| crystal | symmetry | system | method | remark | result |
|---|---|---|---|---|---|
| wurtzite AlN | P63mc | O on N's site next to a vacancy of N, charge 0, atom: O with 4 Al at 1.83 to 2.10 Å, part of the defect | PBEsol ΔSCF on r2SCAN geometries | such values missed their lab check | O 1s XPS chemical shift vs. O on the N site (q = +1) -1.47 eV |
| InGaZnO₄ in the amorphous phase | - | O atom (bonded to 1 In and 2 Zn; 3.82 Å from the defect) at interstitial H (charge -1; as a hydroxyl; nearest metals Ga at 2.4 Å, Ga at 2.4 Å, Zn at 2.6 Å, Zn at 3.1 Å and Zn at 3.1 Å) | HSE06 on r2SCAN geometries | such values missed their lab check; a learned potential made the glass; metals trap two of the electrons, and in HSE06 such forms are almost never as stable as charge +1; includes a lasting rearrangement of the glass | ¹⁷O QCC (C_Q) 3.22 MHz |
| amorphous InGaZnO_x (In/Ga/Zn molar ratio 4/2/3) | - | O atom (bonded to 1 In, 1 Ga and 1 Zn; 3.94 Å from the defect) at interstitial H (charge +1; as a hydroxyl; nearest metals Zn at 2.3 Å, Zn at 2.4 Å, In at 2.7 Å, In at 2.8 Å and Ga at 2.9 Å) | LAK on r2SCAN geometries | such values missed their lab check; a learned potential made the glass; the structure isn't a minimum in HSE06; includes a lasting rearrangement of the glass | ¹⁷O QCC (C_Q) 4.14 MHz |
| dimerized Ge(100)-(2×1) surface saturated with one H atom per dimer atom | - | PCl3 adsorbed, 1.28 nm² surface unit cell | transition-state theory on HSE06-D3(BJ)//r2SCAN+rVV10 | not checked against measurements | log10 k_des (k_des in s⁻¹) for desorption of the intact molecule at 150 °C 11.8; log10 k_des (k_des in s⁻¹) for desorption of the intact molecule at 250 °C 12.7 |
| amorphous SiO₂ surface with an OH density of 4.1 nm⁻² | - | reaction WCl5 → WCl4* + Cl*, 1.45 nm² surface unit cell | HSE06-D3(BJ)//r2SCAN+rVV10 | r2SCAN+rVV10 missed its lab check on barriers; one patch of a glass that a learned potential made; the slab has a lower form | barrier height measured from the adsorbed state 3.00 eV; transition-state energy relative to the separated reactants 1.80 eV |
| ZrF₄(-111) in the β phase | - | reaction Zr(acac)2* + F* + Sn(acac)2(g) → Zr(acac)3* + SnF(acac)(g) at a top Zr atom (originally bonded to 6 F), surface unit cell of 1.80 nm² | r2SCAN+rVV10 | not checked against measurements | reaction energy of ligand uptake -0.15 eV |
| bare W(110) | - | ordered monolayer of the alcohol C12H26O (R-OH → RO* + ½ H2, R = dodecyl) | optB88-vdW on rev-vdW-DF2 geometries | not checked against measurements; a small difference, which magnifies errors | ΔE per added molecule (3.54 → 4.04 molecules/nm², ΔE < 0 favorable) -2.7 eV; ΔE per added molecule (4.04 → 4.72 molecules/nm², ΔE < 0 favorable) -2.7 eV |
| gaseous Fe(acac) | - | name: (acetylacetonato)iron | ωB97M-V//ωB97X-D3(BJ) | not checked against measurements | VDE (anion) 0.82 eV |
| GaN | - | boron incorporated on the gallium sublattice next to a gallium-site vacancy, q = -2, S = 1/2, approximately C1 symmetry | DD-PBE0 on HSE06 geometries | - | combined contribution of all boron atoms to the net spin magnetisation -0.01 electrons; combined contribution of all gallium atoms to the net spin magnetisation 0.00 electrons; combined contribution of all nitrogen atoms to the net spin magnetisation 1.01 electrons |
| pair of neutral N and I atoms in vacuum | - | head-on impact, CM-frame energies, lowest electronic state obtained | scalar-relativistic r2SCAN | not checked against measurements | closest-approach distance at 1 eV 1.557 Å; closest-approach distance at 3 eV 1.487 Å; closest-approach distance at 10 eV 1.346 Å; closest-approach distance at 30 eV 1.165 Å; closest-approach distance at 100 eV 0.921 Å; closest-approach distance at 300 eV 0.676 Å |
| gas-phase reaction V(SiMe3)4 → V(SiMe3)3 + SiMe3 | - | - | a collision-limit estimate on ωB97M(2)//PBE0-D3(BJ) | not checked against measurements | log10 of an upper bound on the high-pressure rate constant in s⁻¹ at 200 °C -1.7; log10 of an upper bound on the high-pressure rate constant in s⁻¹ at 300 °C 1.9; log10 of an upper bound on the high-pressure rate constant in s⁻¹ at 400 °C 4.5 |
| amorphous HfO₂ surface with an OH density of 6.7 nm⁻² | - | reaction Hf(NMe2)4 → HfC8H24N4(H)* (in which the surface's O-H bond parts, with what it took from the surface in brackets; Hf(NMe2)4 = tetrakis(dimethylamido)hafnium) at a full inhibitor layer of pivalic acid (bound by tBuCOOH + OH* → C5H9O2* + H2O; 3.3 per nm²), 1.19 nm² surface unit cell | ωB97M-V//r2SCAN+rVV10 | not checked against measurements; an unconfirmed saddle; one patch of a glass that a learned potential made | transition-state energy relative to the separated reactants 0.88 eV; barrier height measured from the adsorbed state 1.60 eV; increase in TS energy caused by the inhibitor, relative to the uninhibited surface, each at its best site 3.52 eV |
| alpha-Al₂O₃ | R-3c | carbon incorporated on the aluminum sublattice, charge +3, spin 1, about C1 symmetry, nucleus: Al with 6 O at 1.83 to 1.99 Å, 1.88 Å from the atom with the most spin | r2SCAN on HSE06 geometries | the isotropic part lacks core polarization | ²⁷Al isotropic hyperfine coupling constant -11.5 MHz; ²⁷Al dipolar hyperfine coupling b (A_∥ = a_iso + 2b) 0.48 MHz |
| surface reaction Ta(NH₃)Cl₄(a) → Ta(NH₃)Cl₃(a) + Cl(a) on the N termination of ε-TaN(10-11) | - | - | rev-vdW-DF2 | this method missed its lab check; the saddle is mainly another motion than the bond's breaking | forward barrier E_a,fwd, referenced to the adsorbed reactant 0.17 eV |
| the reaction SiH2OCH(CH3)2* → CH3CH(CH3)O* + SiH2* on Si-terminated C54-TiSi2(111) | - | - | optB88-vdW//rev-vdW-DF2 | not checked against measurements | reaction energy relative to isolated adsorbed species, without coadsorbate interactions 0.22 eV |
| amorphous Si3N4 with 4.3 NH2 and 4.3 NH per nm², carrying the product of N-H* + Mo(NMe2)4 → N-Mo(NMe2)3* + HNMe2 | - | reaction Mo(NMe2)3* + H2 → MoH(NMe2)2* + HNMe2, 1.16 nm² surface unit cell | HSE06-D3(BJ)//r2SCAN+rVV10 | not checked against measurements; a structure isn't fully relaxed; its edge-sharing tetrahedra may be unusually reactive; one patch of a glass that a learned potential made; the reference surface relaxed to a lower form; the slab has a lower form | ΔE_rxn (separated reactants → adsorbed products) 0.26 eV; energy of the separated products relative to the separated reactants 0.87 eV; product desorption energy 0.61 eV |
| amorphous InGaZnO_x (In/Ga/Zn molar ratio 1/1/4) | - | Zn atom (bonded to 5 O; to 4 O without the defect; 2.40 Å from the defect) at an O vacancy holding two H (charge +2; as one H on metal and a hydroxyl; the missing O was bonded to 4 Zn; nearest metals Zn at 2.0 Å, Zn at 2.3 Å, Zn at 2.3 Å, Zn at 2.3 Å and Zn at 3.5 Å) | HSE06 on r2SCAN geometries | such values missed their lab check; a learned potential made the glass | electric quadrupole interaction constant C_Q(⁶⁷Zn) 27.6 MHz |
| H2 adsorbed on Ru(0001) precovered with 0.6 cymene per nm² | - | 1.59 nm² cell, cymene: p-cymene | RPBE//rev-vdW-DF2 | the same calculation in rev-vdW-DF2 missed its lab check on clean surfaces; it may split as it lands; the clean surface's cell may differ in width | weakening of adsorption relative to the clean surface (positive if weaker) 0.04 eV |
| adlayer of iPr-amd on Co(0001) | - | 1.33 nm² cell, iPr-amd: N,N'-diisopropylacetamidinate | rev-vdW-DF2 | not checked against measurements; at best metastable in rev-vdW-DF2; a forced packing, past saturation; the program warned about an electronic state | Ē_f per adsorbate (θ = 3.0 nm⁻², zero of energy: CH₄(g), NH₃(g), H₂(g)) 7.65 eV |
| bare Pt(111) | - | reaction Hf(NMe2)4 → Hf(NMe2)3* + NMe2* (Hf(NMe2)4 = tetrakis(dimethylamido)hafnium), 1.07 nm² cell | r2SCAN+rVV10 | not checked against measurements; its electronic state is in doubt | reaction energy from the separated reactants to the adsorbed products, with the surface annealed -3.76 eV |
| zinc blende GeSi | F-43m | interstitial copper, modeled as ordered, q = +1 defects at 1E20/cm³, no phonon scattering by electrons or holes | r2SCAN + T-matrix and Boltzmann transport | this method missed its lab check on dopants that give free carriers; the real, disordered material conducts heat much less well; rough, as an atom is too loosely held to be harmonic | reduction in lattice thermal conductivity at room temperature 62 %; defect-induced thermal resistivity at room temperature 13 m K/kW |
| substrate-free Hf₀.₅Zr₀.₅O₂ film 6 cation layers thick, cut parallel to the (001) plane of the tetragonal P42/nmc crystal | - | Miller indices referred to a 3.6 × 3.6 × 5.2 Å cell, alternating Hf and Zr planes, 2 HF adsorbed per 26 Å² cell on each surface | LDA on r2SCAN+rVV10 geometries | not checked against measurements | energy of the uncleaved crystal above the bulk monoclinic phase (space group P21/c) 84.5 meV per cation |
| gaseous WBr4S in the saturated vapor over solid W2Br8S2 | - | molecular crystal, space group P21/c, 2 formula units per primitive cell | rev-vdW-DF2 | this method missed its lab check on differences between like compounds; melting and decomposition are ignored; the crystal's vibrations may need more k-points; this functional's sublimation energies depend on the pseudopotentials | amount fraction at the temperature at which the equilibrium vapour pressure is 1 Torr 1 |
| K atom inserted into amorphous Zn₂SiO₄ | - | charge q = +1, E_F − E_VBM = E_g/2, mean of the per-cell minimum-energy sites | r²SCAN | not checked against measurements; a learned potential made the glass | E_sol (ref. bulk K) -2.54 eV; solution energy referenced to the isolated K atom -3.39 eV |